DFT results

DFT (r2SCAN) gives MnFe3B2 in Pmmn a shear modulus of 132 GPa and a Young's modulus of 327 GPa.